Simulation summary

formula, method, remark, φBn [eV], φBp [eV]
Pm-3m TmAu(110) on Ia-3d Y3Al5O12(110), r²SCAN+rVV10 with HSE06 band edges, this method failed a lab check: a barrier's change between two metals on one substrate; 4f levels left out, 1.15, 5.10